DFT results

trigonal SrPdTeO<sub>6</sub> in P312, No. 149 | r²SCAN | maximum phonon frequency 691 1/cm | maximum ω<sub>LO</sub>(Γ) 691 1/cm | phonon band center 382 1/cm | Debye temp. (from avg. phonon frequency) 733 K | largest phonon band gap 139 1/cm | zero-point energy 71.1 meV atom⁻¹
orthorhombic CaSn in Cmcm, No. 63 | r²SCAN | maximum phonon frequency 184 1/cm | phonon band center 124 1/cm | Debye temp. (from avg. phonon frequency) 237 K | largest phonon band gap 18 1/cm | zero-point energy 23.0 meV atom⁻¹ | constant-volume specific heat capacity at 298 K 0.304 J g⁻¹ K⁻¹
monoclinic K<sub>3</sub>BP<sub>2</sub> in C2/c, No. 15 | r²SCAN+rVV10 | maximum phonon frequency 1179 1/cm | maximum ω<sub>LO</sub>(Γ) 1179 1/cm | phonon band center 220 1/cm | Debye temp. (from avg. phonon frequency) 423 K | largest phonon band gap 624 1/cm | zero-point energy 41.0 meV atom⁻¹
monoclinic AlPO<sub>4</sub> (aluminium phosphate) in P2<sub>1</sub>, No. 4 | r²SCAN | maximum phonon frequency 1282 1/cm | maximum ω<sub>LO</sub>(Γ) 1282 1/cm